DFT results

Task: estimate the DFT (r2SCAN) result for hafnium oxide (Pca2₁) (polar orthorhombic structure with a > c > b, (001) plane sheared in the [010] direction, all other stresses relaxed to zero) (remark: this method missed its lab check).
Answer: ratio of the ideal strength to the shear modulus 0.095